First-principles data

With r2SCAN+D3(BJ), we obtain for AgAuN4Te2 in #2 (+1.5% [010] uniaxial strain) (remark: doubtful: the cell isn't fully relaxed) a ΔE vs. the undeformed cell of 0.153 meV/atom and a uniaxial tensile stress (negative in compression) of 0.177 GPa.